First-principles data

1. Ta3Ge4Si2 (space group C2): optB88-vdW average DOS within approximately ±0.2 eV of the Fermi level 0.387 states/eV per atom
2. CuInF4 (space group C2/m), Sn at the In position, 1 of 5 replaced: PBEsol a-axis lattice constant 6.886 angstrom, unit-cell parameter b 7.191 angstrom, lattice parameter c 3.391 angstrom, average distance from the dopant site to its 6 nearest neighbors 2.354 angstrom, change in average atomic volume -0.670 %
3. AlGa3N4, 2D form: r2SCAN maximum phonon frequency at Γ (simulation cell) 870.2 cm⁻¹
4. Al4Sb3Bi (space group Pmm2): PBEsol volume 30 Å³/atom
5. zinc-blende GaSb (space group F-43m), neutral Sb vacancy, 32-atom cell: PBEsol mean outward relaxation of the nearest neighbours around the defect -0.589 angstrom, maximum change in position of a host atom 0.746 angstrom
6. CoNiB2 (space group Amm2), neutral Co vacancy, supercell size: 24 atoms, reference: pure elements: MACE-MPA-0 (machine-learned potential) E_form 1.3 eV
7. Hg2PBr (space group R3m), 2D form, 1L: PBE+D3(BJ) mean nearest-neighbour (NN) spacing 2.578 angstrom, thickness excluding van der Waals radii 4.024 angstrom, a-axis lattice constant 4.338 angstrom
8. SiC (space group I-4m2), Bi at the Si position, +0.5% (001) epitaxial strain, dopant fraction 1/16: optB88-vdW (remark: doubtful: it includes the strain energy of another functional's geometry) substitution energy 6.1 eV